Simulation summary

We ran r²SCAN on a defect pair of chlorine substituting for carbon and a hydrogen interstitial defect in 4H-silicon carbide (4H polytype, charge +1, C1 symmetry, atom: the defect's H, with 1 Si as neighbours) and found that its on-site force constant along the stiffest axis (all other atoms fixed) is 19.3 eV/Å², its middle eigenvalue of the on-site force-constant matrix with all other atoms held fixed is 6.97 eV/Å², its self-force constant along the softest principal axis with the rest of the lattice frozen is 6.03 eV/Å² and its ΔZPE (H − D, harmonic approximation) is 89 meV.
We ran r²SCAN on a defect pair of silicon substituting for hafnium and a hydrogen interstitial defect in baddeleyite-type hafnium oxide (charge -1, C1 symmetry, atom: the defect's Si, with 1 H and 3 O as neighbours) and found that its on-site force constant along the stiffest axis (all other atoms fixed) is 50.7 eV/Å², its middle eigenvalue of the on-site force-constant matrix with all other atoms held fixed is 41.8 eV/Å² and its self-force constant along the softest principal axis with the rest of the lattice frozen is 33.8 eV/Å².